Simulation summary

formula  case  theory  remark  (+/-) transition level below the conduction band [eV]
F dopant at the O site of amorphous Ga-Zn-O with cation ratio Ga:Zn = 5:1  at an O site originally bonded to Ga at 1.85 Å, Ga at 1.85 Å, Ga at 1.89 Å  DD-PBE0  a learned potential made the glass; not checked against measurements; one site in one model; the ion has left its site, so it's more like an interstitial near a neutral vacancy; a lower form of another sort isn't counted  0.81